r2SCAN shifted to the HSE06 gap gives cubic Ca$_{4}$Al$_{6}$PoO$_{12}$ (I$\bar{4}$3m) a lowest photon energy with direct absorption coefficient α$_{dir}$ ≥ 10 μm⁻¹ of 4.58 eV, an α$_{direct}$ at λ = 589 nm of 0.00 per μm and a η$_{max}$ of an ideal 0.5 μm thick solar cell (direct transitions only) of 0.5 %.
r2SCAN shifted to the HSE06 gap predicts that cubic KBaRhF$_{6}$ (F$\bar{4}$3m) has a lowest photon energy with direct absorption coefficient α$_{dir}$ ≥ 10 μm⁻¹ of 8.05 eV, an α$_{direct}$ at λ = 589 nm of 0.00 per μm and a η$_{max}$ of an ideal 0.5 μm thick solar cell (direct transitions only) of 0.0 %.
r2SCAN+rVV10 shifted to the HSE06 gap gives orthorhombic NaAg$_{2}$Cl$_{5}$ (Cmcm) a lowest photon energy with direct absorption coefficient α$_{dir}$ ≥ 10 μm⁻¹ of 1.44 eV and a η$_{max}$ of an ideal 0.5 μm thick solar cell (direct transitions only) of 27.9 %.
r2SCAN shifted to the HSE06 gap predicts that cubic Gd$_{3}$In$_{5}$O$_{12}$ (Ia$\bar{3}$d) has a lowest photon energy with direct absorption coefficient α$_{dir}$ ≥ 10 μm⁻¹ of 4.39 eV, an α$_{direct}$ at λ = 589 nm of 0.00 per μm and a η$_{max}$ of an ideal 0.5 μm thick solar cell (direct transitions only) of 0.5 %.
r2SCAN shifted to the HSE06 gap predicts that cubic RaZrO$_{3}$ (Pm$\bar{3}$m) has a lowest photon energy with direct absorption coefficient α$_{dir}$ ≥ 10 μm⁻¹ of 5.36 eV, an α$_{direct}$ at λ = 589 nm of 0.00 per μm and a η$_{max}$ of an ideal 0.5 μm thick solar cell (direct transitions only) of 0.0 %.
r2SCAN shifted to the HSE06 gap predicts that verneite (Na$_{2}$Ca$_{3}$Al$_{2}$F$_{14}$) has a lowest photon energy with direct absorption coefficient α$_{dir}$ ≥ 10 μm⁻¹ of 10.43 eV, an α$_{direct}$ at λ = 589 nm of 0.00 per μm and a η$_{max}$ of an ideal 0.5 μm thick solar cell (direct transitions only) of 0.0 %.
r2SCAN+U+rVV10 shifted to the HSE06 gap gives rhombohedral Na$_{6}$CoBr$_{8}$ (R$\bar{3}$m) a lowest photon energy with direct absorption coefficient α$_{dir}$ ≥ 10 μm⁻¹ of 4.90 eV, an α$_{direct}$ at λ = 589 nm of 0.00 per μm and a η$_{max}$ of an ideal 0.5 μm thick solar cell (direct transitions only) of 0.0 %.
r2SCAN+rVV10 shifted to the HSE06 gap gives (NH4)2SnCl6 (Fm-3m) a lowest photon energy with direct absorption coefficient α$_{dir}$ ≥ 10 μm⁻¹ of 5.12 eV, an α$_{direct}$ at λ = 589 nm of 0.00 per μm and a η$_{max}$ of an ideal 0.5 μm thick solar cell (direct transitions only) of 0.0 %.
r2SCAN shifted to the HSE06 gap gives cubic pyrochlore Cd$_{2}$Nb$_{2}$O$_{7}$ a lowest photon energy with direct absorption coefficient α$_{dir}$ ≥ 10 μm⁻¹ of 4.72 eV, an α$_{direct}$ at λ = 589 nm of 0.00 per μm and a η$_{max}$ of an ideal 0.5 μm thick solar cell (direct transitions only) of 0.0 %.
r2SCAN shifted to the HSE06 gap predicts that cubic Ba$_{2}$ZrTiO$_{6}$ (Fm$\bar{3}$m) has a lowest photon energy with direct absorption coefficient α$_{dir}$ ≥ 10 μm⁻¹ of 4.47 eV, an α$_{direct}$ at λ = 589 nm of 0.00 per μm and a η$_{max}$ of an ideal 0.5 μm thick solar cell (direct transitions only) of 0.0 %.
r2SCAN+U shifted to the HSE06 gap predicts that Ba2CoMoO6 (No. 225) has a lowest photon energy with direct absorption coefficient α$_{dir}$ ≥ 10 μm⁻¹ of 3.21 eV, an α$_{direct}$ at λ = 589 nm of 0.00 per μm and a η$_{max}$ of an ideal 0.5 μm thick solar cell (direct transitions only) of 4.0 %.